First-principles data

1. orthorhombic SnGe<sub>4</sub>Si (space group Imm2), -1% biaxial strain parallel to (001): PBEsol longest distance from Si to its first shell of neighbours 2.557 Å, strain normal to the (001) plane 0.823 %
2. orthorhombic Si<sub>5</sub>CGe<sub>4</sub> (space group Imm2): PBEsol lattice constant a 3.732 Å, lattice constant b 18.83 Å, lattice constant c 5.266 Å, density 3.975 g/cm³, mean distance to the nearest neighbour 2.201 Å, shortest distance from Si to its first shell of neighbours 1.910 Å
3. rhombohedral Sc<sub>3</sub>GaH<sub>12</sub> (space group R-3m): SevenNet-0 (machine-learned potential) shear modulus (Hill average) 8.51 GPa, Young's modulus (Hill average) 22.26 GPa, elastic constant C11 40.52 GPa, elastic constant C12 10.07 GPa, elastic constant C13 2.92 GPa, elastic constant C33 62.35 GPa
4. monoclinic HfPtS<sub>2</sub>Se<sub>2</sub> (space group Pm), sheared by +4.5% between the [010] and [100] axes: PBE+D3(BJ) mean distance to the nearest neighbour 2.477 Å, shortest distance from Se to its first shell of neighbours 2.527 Å, longest distance from Se to its first shell of neighbours 2.725 Å
5. tetragonal Zn<sub>4</sub>ZrSb<sub>2</sub>As<sub>2</sub> (space group P4/mmm): PBEsol lowest optical phonon at the zone centre (negative if imaginary) 26.88 cm⁻¹
6. orthorhombic RuAg (space group Cmmm): PBE (remark: doubtful) net moment 0.5 μB per atom
7. Fe3O5 (space group Amm2), +1.5% shear strain between [010] and [100]: MACE-MPA-0 (machine-learned potential) (remark: doubtful) energy relative to the unstrained cell 0.665 meV/atom, shear stress 1.177 GPa
8. L12 Ni<sub>3</sub>Fe: PBEsol density of states within about 0.2 eV of the Fermi level 0.718 states/eV per atom, mean Fermi velocity 3.074 10⁵ m/s, spin polarisation near the Fermi level -57.17 %, shear modulus (Hill average) 110.5 GPa, Young's modulus (Hill average) 285.1 GPa, elastic constant C11 319.1 GPa [observed: C11 246 GPa (298 K)]